| crystal | case | method | remark | molecular adsorption energy (negative if bound) [eV] |
|---|---|---|---|---|
| a-SiO$_{2}$ (4.1 OH/nm²) | H2 adsorbed on a full inhibitor layer of hexamethyldisilazane (bound by SiMe3(NHSiMe3) + H* → SiC3H9* + SiC3H11N; 2.8 per nm²), supercell area of 1.45 nm² | ωB97M-V//r2SCAN+rVV10 | r2SCAN+rVV10 missed its lab check on layers' densities and losses; one patch of a glass that a learned potential made; the slab has a lower form | -0.04 |
| bare Cu(111) | tetrakis(dimethylamido)hafnium adsorbed on a full inhibitor layer of butanethiol (bound by BuSH → C4H9S* + ½ H2; 6.1 per nm²), 1.48 nm² cell | r2SCAN+rVV10 | not checked against measurements | -0.48 |
| clean (0001) facet of Ru | (1,3-cyclohexadiene)(p-cymene)ruthenium adsorbed on a full inhibitor layer of aniline (bound by aniline → C6H6N* + ½ H2; 1.9 per nm²), less one molecule per cell,, supercell area of 1.57 nm² | rev-vdW-DF2//r2SCAN+rVV10 | not checked against measurements; crowded by its periodic images | -2.13 |
| clean (110) facet of W | methoxo(methyl)bis(methylcyclopentadienyl)hafnium adsorbed on a full inhibitor layer of butanal (bound by butanal → C4H7O* + ½ H2; 4.0 per nm²), less one molecule per cell,, supercell area of 1.48 nm² | r2SCAN+rVV10 | not checked against measurements | -1.12 |
| Cu$_{2}$O(100) with bridging OH at an areal density of 5.6/nm², standing in for copper's native oxide | tricarbonyl(trimethylenemethane)ruthenium adsorbed, supercell area of 1.43 nm² | rev-vdW-DF2//r2SCAN+rVV10 | not checked against measurements | -0.56 |
| a-HfO$_{2}$ (6.7 OH/nm²) | dimethylbis(methylcyclopentadienyl)hafnium adsorbed on a full inhibitor layer of bis(dimethylamino)dimethylsilane (bound by SiMe2(NMe2)2 + H* → SiC4H12N* + C2H7N; 1.7 per nm²), less one molecule per cell,, supercell area of 1.19 nm² | rev-vdW-DF2//r2SCAN+rVV10 | not checked against measurements; one patch of a glass that a learned potential made | -1.15 |
| amorphous Si$_{3}$N$_{4}$ with surface densities of 4.3 NH$_{2}$ and 4.3 NH per nm² | (cyclopentadienyl)tris(dimethylamido)hafnium adsorbed on a full inhibitor layer of methanesulfonic acid (bound by MeSO3H + NH2* → CH3SO3* + NH3; 3.4 per nm²), supercell area of 1.16 nm² | ωB97M-V//r2SCAN+rVV10 | not checked against measurements; one patch of a glass that a learned potential made; the slab has a lower form | -0.92 |
| bare Mo(110) | MoCl5 adsorbed on a full inhibitor layer of pentanenitrile (bound by BuCN → C5H8N* + ½ H2; 2.6 per nm²), 1.54 nm² cell | r2SCAN+rVV10 | not checked against measurements | -2.44 |
| amorphous Al2O3 with 7.2 OH per nm² | tricarbonyl(cycloheptatriene)molybdenum adsorbed on a full inhibitor layer of bis(dimethylamino)dimethylsilane (bound by SiMe2(NMe2)2 + H* → SiC4H12N* + C2H7N; 1.8 per nm²), less one molecule per cell,, 1.11 nm² cell | HSE06-D3(BJ)//r2SCAN+rVV10 | not checked against measurements; includes a rearrangement of the surface; one patch of a glass that a learned potential made; the slab has a lower form | -1.12 |
| TiN(111) covered by a complete O layer continuing the N sublattice, with H on one third of the O atoms | RuO4 adsorbed, supercell area of 0.93 nm² | RPBE//r2SCAN+rVV10 | not checked against measurements; includes a rearrangement of the surface | -2.31 |
| a-TiO$_{2}$ (4.1 OH/nm²) | acetylacetone (enol) adsorbed, supercell area of 1.46 nm² | r2SCAN+rVV10 | not checked against measurements; one patch of a glass that a learned potential made | -1.24 |
| a-InGaZnO$_{4}$ (6.9 OH/nm²) | Mo(CO)6 adsorbed, supercell area of 1.16 nm² | ωB97M-V//r2SCAN+rVV10 | not checked against measurements; one patch of a glass that a learned potential made; the slab has a lower form | -0.77 |